First-principles data

We ran B3LYP-D4/C-PCM on the aqueous cleavage of the Si-Si bond of SiH3-SiH3 (a cluster model of silicon) by HF with HCl (3 further explicit waters, etchant at 1 mol/L, its parts already together, direct path with no adduct) (remark: this method missed its lab check) and found that its free energy difference at 25 °C between the two points that fix the ωB97M-V barrier (upper minus lower) is 132.9 kJ mol⁻¹.
When H interstitial at the (101̄1) coherent twin boundary in Ru (P6₃/mmc, No. 194) is calculated with RPBE on r2SCAN geometries (remark: not checked against measurements), the minimum segregation energy over the fault sites (E_seg < 0 when bound) is -0.052 eV.
When Si-Si bond cleavage in Si(OH)₃-SiH₃ (a cluster model of silicon) by OH⁻ in aqueous solution (extra explicit waters: 6, etchant: 1 M, mechanism: associative) is calculated with PBE0-D3(BJ)/SMD//B3LYP-D4 (remark: this method missed its lab check; the change with temperature is unreliable), the log10 of the reaction rate per bond in 1/s from the Eyring equation at 80 °C with 1 M etchant is 3.7.
We ran detailed balance with unit sticking on optB88-vdW//rev-vdW-DF2 on Mo(321) with adsorbed BHF₂ (remark: the same calculation in rev-vdW-DF2 missed its lab check on binding energies) and found that its log10 of the desorption rate constant in s⁻¹ at 200 °C is 4.6, its log10 of the desorption rate constant in s⁻¹ at 300 °C is 6.6 and its log10 of the desorption rate constant in s⁻¹ at 400 °C is 8.0.
When GeBr₄ → GeBr₃ + Br (gas phase) is calculated with r2SCAN-D4//ωB97X-D3(BJ) (remark: not checked against measurements), the BDE(0 K) is 2.99 eV.
We ran r2SCAN + T-matrix and Boltzmann transport on Be on C's site in 3C-SiC (F-43m) (charge +4, Be relaxed off the site, like an interstitial beside a vacancy, no free-carrier scattering, 1e20 defects/cm³) (remark: this method missed its lab check on dopants that give free carriers; the defect's scattering is probably a little low; may not be converged in the phonon mesh) and found that its lattice thermal conductivity κL at 300 K including only the force-constant perturbation of the defect is 229 W/(m·K).
When Al(CH₂CHCH₂)(CH₃)₂* → Al(CH₂CHCH₂)(CH₃)* + CH₃* on Al/Co-terminated CoAl(110) is calculated with RPBE//rev-vdW-DF2 (remark: this method puts whole depositions too far uphill; a bond is so stretched that an adsorbate may be little more than its pieces), the ΔrE for separately adsorbed species is -0.33 eV.
When the point defect P_O in sapphire (Al₂O₃) (lowest formation energy configuration for each q) is calculated with DD-r2SCAN (remark: not checked against measurements), the lowest principal value of the force dipole tensor at defect charge q = -1, Fermi level at the top of the valence band (positive when it dilates the crystal) is 21.3 eV, the intermediate principal value of the force dipole tensor (elastic dipole, positive for dilation of the crystal) in the -1 charge state, EF at the valence band top is 34.8 eV and the highest elastic dipole principal value for the defect with charge -1, Fermi level at the top of the valence band (expansion positive) is 44.0 eV.
We ran HSE06 on H adatom on free-standing monolayer InSe (remark: the same atoms are lower as another defect; such sites, shapes and spins missed their lab check) and found that its spin magnetic moment per supercell, charge state +1 is 0.0 μB, its H–Se bond length to the nearest neighbor (q = +1) is 1.47 angstrom, its vertical distance of H above the outermost atomic plane, charge +1 is 1.07 angstrom, its Bader net charge on hydrogen in charge state +1 is -0.01 e, its spin magnetic moment per supercell, charge state 0 is 1 μB and its H–Se bond length to the nearest neighbor (q = 0) is 1.50 angstrom.
When the reaction AsH3(g) → AsH2* + H* (dissociative adsorption) at the two atoms of one dimer (bare As and bare As) on clean (001) surface of GaAs in the c(4×4)β structure (central member of a block of dimers, supercell area 1.28 nm²) is calculated with RPBE//r2SCAN+rVV10 (remark: r2SCAN+rVV10 missed its lab check on barriers), the activation energy from the adsorbed state is 1.58 eV, the transition state energy with respect to the isolated reactants is 1.73 eV and the overall energy barrier (largest rise from any state to a later one) is 1.73 eV.
We ran detailed balance with unit sticking on RPBE//rev-vdW-DF2 on AlH2(EtCp) adsorbed on Al/Ni-terminated NiAl(110) (remark: the same calculation in rev-vdW-DF2 missed its lab check on binding energies; some starts fell apart, so it may be short-lived) and found that its log10 of the desorption rate constant in s⁻¹ at 200 °C is 4.9, its log10 of the desorption rate constant in s⁻¹ at 300 °C is 7.1 and its log10 of the desorption rate constant in s⁻¹ at 400 °C is 8.6.
We ran PBE0-D3(BJ) on the gas-phase reaction Rh(thd)3 + NH3 → Rh(NH2)(thd)2 + Hthd (thd: 2,2,6,6-tetramethyl-3,5-heptanedionato) (remark: not checked against measurements; the saddle lies below the separated products; a lower saddle may have been missed; the barrier from the reactants' complex may be much higher) and found that its enthalpy of activation at 298 K (one step, relative to separated reactants) is 116.8 kJ mol⁻¹ and its activation entropy at 298 K and 1 bar for a single step, relative to separated reactants is -142 J/(mol K).
When vacancy-compensated Al-doped Pca2₁ Hf₀.₅Zr₀.₅O₂, Al on 6.25% of cation sites and vacancies on 1.56% of O sites ((001) thin film, +2% epitaxial strain, one Hf₁₅Zr₁₅Al₂O₆₃ SQS supercell, lowest unconstrained path found for ferroelectric switching of 32 f.u.) is calculated with HSE06 on r2SCAN+rVV10 geometries, the calculated energy gap (at the transition state) is 5.03 eV.
We ran transition-state theory on HSE06-D3(BJ)//r2SCAN+rVV10 on the reaction OH* + BuNH2 → C4H10N* + H2O (BuNH2 = butylamine) on methylated amorphous SiO2 (a model of SiOCH), with 2.8 Si-CH3 and 1.4 OH per nm² (1.45 nm² cell, gas at 10 Pa) (remark: r2SCAN+rVV10 missed its lab check on sticking probabilities; one patch of a glass that a learned potential made; the slab may have a lower form) and found that its log10 of the net rate per site in s⁻¹ at 150 °C, ignoring competing reactions is -7.0, its log10 of the net rate per site in s⁻¹ at 250 °C, ignoring competing reactions is -5.9, its log10 of the net rate per site in s⁻¹ at 350 °C, ignoring competing reactions is -5.2 and its log10 of the net rate per site in s⁻¹ at 450 °C, ignoring competing reactions is -4.6.
We ran binary-encounter-Bethe (BEB) theory on Hartree-Fock orbitals with an ωB97M-V threshold on gaseous NbO2Br (name: bromodioxoniobium) (remark: not checked against measurements; Hartree-Fock's electronic state may differ from DFT's) and found that its maximum total electron-impact ionization cross section is 10.1 Å² and its peak position of the electron-impact ionization cross section is 80 eV.
When an In atom (bonded to 5 O; 3.93 Å from the defect) at an O vacancy (charge +2; the missing O was bonded to 2 In and 2 Ga; nearest metals Ga at 2.2 Å, In at 2.3 Å, In at 2.5 Å, Ga at 2.8 Å and Zn at 3.3 Å) in a-In–Ga–Zn–O with cation ratio In:Ga:Zn = 4:1:1 is calculated with HSE06 on r2SCAN geometries (remark: such values missed their lab check, which had only other elements; a learned potential made the glass; includes a lasting rearrangement of the glass), the C_Q(¹¹⁵In) is 214 MHz.